Within HISS, a (110)-oriented Sc$_{4}$ZrZn surface [P4/mmm] (4.5 Å film) is found to have a computed bandgap energy of 0.0 eV. Within HISS, a slab cut parallel to the (11-20) plane of IrB (about 14 Å thick, with Rh for the outermost Ir) is found to have a computed bandgap energy of 0.0 eV. A 2D slab of VSn$_{4}$Se$_{10}$ [C2/m] (1 layer) was studied in WC, where its computed bandgap energy equals 0.0 eV. a (11-20)-oriented CaSb surface [R3m] (7.2 Å film) was studied in DFT-HSE06, where its computed bandgap energy equals 0.3 eV. Within DFT-r2SCAN, Li$_{2}$GeSO$_{2}$ [Cc] is found to have a computed bandgap energy of 1.8 eV. Within optPBE-vdW, CsNiBr$_{3}$ [P6$_{3}$/mmc] is found to have a computed bandgap energy of 0.8 eV. A sheet of SbP [P-1] (2 layers) was studied in HISS+SOC, where its computed bandgap energy equals 0.0 eV. Within DFT-PBEsol, Cd$_{2}$ZnSeTe$_{2}$ [Cm] is found to have a computed bandgap energy of 0.7 eV. Within HSE12, a (001)-oriented ullmannite-type IrBiTe surface (13.0 Å film) is found to have a computed bandgap energy of 0.8 eV. A 2D slab of P [P-3m1] (3 layers) was studied in HSE06+D3(BJ), where its computed bandgap energy equals 1.4 eV. In the lab, P (black phosphorus, Cmce) shows a band gap of 2.05 eV (monolayer, scanning tunnelling microscopy). Within DFT-HSE06, Ni$_{5}$PbAs [P4/mmm] is found to have a computed bandgap energy of 0.0 eV. Within HISS, a (100)-oriented La$_{2}$AlSi surface [P2$_{1}$/m] (11.7 Å film) is found to have a computed bandgap energy of 0.0 eV.